First-principles data

DFT-r2SCAN gives Pb3ZnSn2Te6 (lead zinc tin telluride) in Amm2 a crystal density of 7.143 g/cm³, a mean nearest-neighbour (NN) spacing of 3.001 Å, a unit-cell edge length a of 6.415 Å, a b of 6.440 Å, a unit-cell parameter c of 19.02 Å and an avg. NN distance at the Zn site (6 neighbors) of 3.051 Å.
DFT-r2SCAN predicts that fluorite ceria (+2% (001) biaxial strain) has a crystal density of 6.921 g/cm³, a mean nearest-neighbour (NN) spacing of 2.376 Å, a smallest first-neighbour distance of oxygen of 2.376 Å, a maximum first-shell bond length around oxygen of 2.376 Å and a strain component in the direction normal to (001) of -1.114 %. In experiments on unstrained CeO2 (Fm-3m), the density is 7.3 g/cm³ (approximate).
DFT-r2SCAN predicts that Ta4CN3 in P2/m has a crystal density of 15.10 g/cm³, a mean nearest-neighbour (NN) spacing of 2.201 Å, a unit-cell edge length a of 5.164 Å, a b of 2.985 Å, a unit-cell parameter c of 5.547 Å and a conventional unit cell angle β of 90.04 degrees.
DFT-r2SCAN gives the La-Hf-Zn-In compound LaHf2Zn3In6 in C2/m a crystal density of 8.945 g/cm³, a mean nearest-neighbour (NN) spacing of 2.983 Å, a unit-cell edge length a of 10.85 Å, a b of 6.239 Å, a unit-cell parameter c of 7.578 Å and a conventional unit cell angle β of 90.08 degrees.
DFT-PBEsol gives the Y-Cu-Ir compound Y2CuIr in P4/mmm a crystal density of 9.167 g/cm³, a mean nearest-neighbour (NN) spacing of 2.944 Å, a mean nearest-neighbour (NN) distance of iridium for a coordination number of 8 of 2.944 Å and a mean nearest-neighbour (NN) distance of copper for a coordination number of 8 of 2.944 Å.
DFT-r2SCAN predicts that Ga5PAsSb3 in Imm2 has a crystal density of 5.291 g/cm³, a mean nearest-neighbour (NN) spacing of 2.541 Å, a unit-cell edge length a of 4.181 Å, a b of 4.182 Å, a unit-cell parameter c of 29.43 Å and an avg. NN distance at the Ga site (4 neighbors) of 2.559 Å.
DFT-r2SCAN gives Hg8S6SeTe in R3m a crystal density of 7.548 g/cm³, a mean nearest-neighbour (NN) spacing of 2.593 Å, a unit-cell edge length a of 4.266 Å, a unit-cell parameter c of 83.92 Å and an avg. NN distance at the Hg site (4 neighbors) of 2.619 Å.
DFT-r2SCAN predicts that ZnNiP (zinc nickel phosphide) in I4/mmm has a crystal density of 6.599 g/cm³, a mean nearest-neighbour (NN) spacing of 2.350 Å, a unit-cell edge length a of 3.813 Å, a unit-cell parameter c of 10.73 Å and an avg. NN distance at the Zn site (9 neighbors) of 2.585 Å.